Computed values

Ti₄Pt₄In₂BiSb (I4̄, No. 82), +1.5% uniaxial strain along [110]; PBEsol (remark: doubtful); low-frequency dielectric constant 27.9
In₂CdF₄ (I4/mmm, No. 139); LDA (VWN); harmonic mean of the directional hole effective masses 0.763 mₑ
Hf₄Ti₄BiAsSb₂ (Amm2, No. 38); optB88-vdW; average DOS within approximately ±0.4 eV of the Fermi level 0.694 states/eV per atom
Nb2Ru6B (Fm-3m); SCAN+rVV10; average DOS within approximately ±0.2 eV of the Fermi level 0.544 states/eV per atom
Sc₄GeO₈ (C2/m, No. 12); PBEsol; low-frequency dielectric constant 15.6
ordered Ti₀.₅Zr₀.₅B₂ (P6/mmm, No. 191); PBEsol; computed VBM–CBM gap 0.00 eV
TaW2Ti (Pm); optB86b-vdW; ΔEf -0.04 eV atom⁻¹
SnMgSeTe (P6₃mc, No. 186); MS1; average electron effective mass 0.34 mₑ
CdH₄O₂Br₂ (C2/m, No. 12); PBEsol; ΔEf -1.03 eV atom⁻¹
Ca₂ZnO₃ (Immm, No. 71); PBEsol (remark: without LO-TO splitting); highest-frequency Γ mode without LO–TO splitting 685 cm⁻¹
Y₂NBi (P4/nmm, No. 129), -1% biaxial strain in the (110) plane; PET-OMAD-S (machine-learned potential) (remark: without LO-TO splitting); highest-frequency Γ mode without LO–TO splitting 510 cm⁻¹
ZrTeSe4 (C2/m); optB88-vdW; ΔEf -0.68 eV atom⁻¹
CaNi2P2 (I4/mmm); LDA; average DOS within approximately ±0.2 eV of the Fermi level 0.410 states/eV per atom
L12 TaCo3 (Pm-3m), +1.5% biaxial strain in the (001) plane; vdW-DF-cx; lowest zone-centre optic mode frequency (negative when imaginary) 163.1 cm⁻¹
Al3PAs2 (P3m1), at 1.5 GPa; HSE06+BSE; real part of the complex refractive index at 589 nm with excitonic effects 3.243
RhCu₇ (Fm3̄m, No. 225); AM05; ΔEf 0.01 eV atom⁻¹
Al3BN2P2 (P-4m2), +1.6% biaxial strain in the (001) plane; r²SCAN; computed VBM–CBM gap 0.94 eV
ZnSc₄Zr (P4/mmm, No. 123); r²SCAN; (ρλ)_c 18.97 10⁻¹⁶ Ω m²
O1-NiO2 (P-3m1), -1.6% uniaxial strain along [1-100]; LDA (remark: doubtful: it relaxed to a cell whose proportions differ from the given one's by over 8%); average volume per atom 9.2 Å³/atom
ordered Cd₀.₈Mg₀.₂Se₀.₂Te₀.₈ (R3m, No. 160); HSE06; computed VBM–CBM gap 1.39 eV
ordered Sc₀.₇₅Al₀.₂₅N (Pm3̄m, No. 221), at 5 GPa; PBE0; computed minimum direct band gap 2.083 eV
At2Cl (C2), on the lattice of At2Br; HSE06+D3(BJ); computed minimum direct band gap 1.244 eV
LaPdMnGe₂ (F222, No. 22); MACE-MPA-0 (machine-learned potential); average volume per atom 19.7 Å³/atom
Si₂GeS₆ (Fdd2, No. 43); rSCAN (remark: doubtful: it includes the strain energy of another functional's geometry); ΔEf -0.65 eV atom⁻¹